formula, symmetry, method, optical reflectivity R at 450 nm [%], optical reflectivity R at 550 nm [%], optical reflectivity R at 633 nm [%], optical reflectivity R at 650 nm [%]
Ti4InC2Sb, "P-6m2, #187", r2SCAN meta-GGA, 41, 49, 56, 57
LaAu4Zn9, "I4/mcm, #140", r2SCAN meta-GGA, 55, 63, 67, 67